Computed values

[harmonic transition-state theory on r²SCAN+rVV10//rev-vdW-DF2] dissociation of adsorbed Mo((CH3)3CN)2(N(CH3)2)2 into Mo((CH3)3CN)2(N(CH3)2) and N(CH3)2, both adsorbed, on molybdenum (321) precovered by 7.8 H atoms per square nanometre, A = 1.67 nm² (remark: the same calculation in rev-vdW-DF2 missed its lab check on clean surfaces' barriers; the barrier may be far too high, as the path may not begin at the reactant's lowest pose; the saddle has no imaginary mode on a rigid slab; may be too fast, as any rise to the separated fragments isn't counted): decadic logarithm of the forward rate coefficient in s⁻¹ at 200 °C = 8.0, decadic logarithm of the forward rate coefficient in s⁻¹ at 300 °C = 8.6, decadic logarithm of the forward rate coefficient in s⁻¹ at 400 °C = 9.1, log10 of the reactive sticking probability at 300 °C, assuming no blocking by the layer = 0.0
[harmonic transition-state theory on r²SCAN+rVV10//rev-vdW-DF2] H2O2* dissociation to OOH* + H* on CH2CHCH2/Rh(111) with 3.0 CH2CHCH2 species/nm², A = 1.01 nm² (remark: the same calculation in rev-vdW-DF2 missed its lab check on clean surfaces' barriers; the slab's lower magnetic state isn't used; may be too fast, as any rise to the separated fragments isn't counted; a reactant or product has no intact minimum): decadic logarithm of the forward rate coefficient in s⁻¹ at 200 °C = 9.0, decadic logarithm of the forward rate coefficient in s⁻¹ at 300 °C = 9.6, decadic logarithm of the forward rate coefficient in s⁻¹ at 400 °C = 10.1
[harmonic transition-state theory on RPBE//rev-vdW-DF2] cleavage of adsorbed IrO(chd) into surface-bound IrO and chd fragments on Ir(211), chd: 1,3-cyclohexadiene (remark: an adsorbate's ring lies on the surface, and has nearly left its metal; DFT didn't follow the whole path): decadic logarithm of the forward rate coefficient in s⁻¹ at 200 °C = 11.9, decadic logarithm of the forward rate coefficient in s⁻¹ at 300 °C = 12.1, decadic logarithm of the forward rate coefficient in s⁻¹ at 400 °C = 12.2
[harmonic transition-state theory on rev-vdW-DF2] reaction Zr(CH3O)(MeCp)2(CH3)* → Zr(MeCp)2(CH3)* + CH3O* on Al-terminated D023-ZrAl3(110) (remark: this method missed its lab check on barriers; the barrier may be too low, as DFT didn't follow the whole path): decadic logarithm of the forward rate coefficient in s⁻¹ at 200 °C = 3.0, decadic logarithm of the forward rate coefficient in s⁻¹ at 300 °C = 4.6, decadic logarithm of the forward rate coefficient in s⁻¹ at 400 °C = 5.8, log10 k_b (s⁻¹ per site, unit coverages) at 300 °C = -1.1, log₁₀ of the surface reaction probability per collision from the gas phase at 300 °C = -4.6
[harmonic transition-state theory on optB88-vdW//rev-vdW-DF2] cleavage of AlCl3I* into AlCl2I* and Cl* on the Al/Cu-terminated (101) surface of θ-phase CuAl2 (remark: the same calculation in rev-vdW-DF2 missed its lab check on barriers): decadic logarithm of the forward rate coefficient in s⁻¹ at 200 °C = 12.4, decadic logarithm of the forward rate coefficient in s⁻¹ at 300 °C = 12.4, decadic logarithm of the forward rate coefficient in s⁻¹ at 400 °C = 12.4, log10 k_b (s⁻¹ per site, unit coverages) at 300 °C = 7.9
[harmonic transition-state theory on optB88-vdW//rev-vdW-DF2] RuF5* dissociation to RuF4* + F* on O/Ru(0001) with 9.8 O atoms/nm², A = 1.02 nm² (remark: the same calculation in rev-vdW-DF2 missed its lab check on clean surfaces' barriers; may be too fast, as any rise to the separated fragments isn't counted): decadic logarithm of the forward rate coefficient in s⁻¹ at 200 °C = 1.8, decadic logarithm of the forward rate coefficient in s⁻¹ at 300 °C = 3.6, decadic logarithm of the forward rate coefficient in s⁻¹ at 400 °C = 4.9, log10 of the reactive sticking probability at 300 °C, assuming no blocking by the layer = 0.0